Q: What does HSE06 give for Ga on Hf's site next to W on Hf's site in HfZrO4 (Pc) (polar orthorhombic phase, Hf and Zr in alternate (001) planes, charge 0, spin 1/2, about C1 symmetry, nucleus: Zr with 7 O at 2.02 to 2.32 Å, 3.46 Å from the atom with the most spin) (remark: hardly checked against measurements for such a metal; the isotropic part is numerically unsure by about 3 MHz; the isotropic part lacks core polarization)?
A: The smallest-magnitude principal value of the ⁹¹Zr hyperfine tensor is -9.56 MHz, the intermediate-magnitude principal value of the ⁹¹Zr hyperfine tensor is -10.5 MHz and the ⁹¹Zr hyperfine interaction tensor eigenvalue of greatest magnitude is -11.4 MHz.

Task: estimate the HSE06 result for the complex formed by a Ge atom occupying a Zr lattice site and a Ge atom occupying a Zr lattice site (GeZr–GeZr) in monoclinic ZrO₂ (P2₁/c, monoclinic) (charge +1, spin 1/2, about Ci symmetry, nucleus: Zr with 7 O at 2.02 to 2.72 Å, 2.72 Å from the atom with the most spin, mean of 2 alike) (remark: the isotropic part is numerically unsure by about 3 MHz; the isotropic part lacks core polarization).
Answer: smallest-magnitude principal value of the ⁹¹Zr hyperfine tensor 0.74 MHz, intermediate-magnitude principal value of the ⁹¹Zr hyperfine tensor 1.29 MHz and ⁹¹Zr hyperfine interaction tensor eigenvalue of greatest magnitude 1.45 MHz